Computed values

According to DFT (LDA), a (001) film of Pb2RuBiO6 (about 8 Å thick (on the ordered crystal's own axes), with Sn for the outermost Pb) has a near-Fermi-level density of states (DOS, window half-width ≈ 0.2 eV) of 0.443 states/eV per atom, a spin polarization near the Fermi level of 16.75 % and a largest single-site spin moment (m_max) of 1.263 μ_B.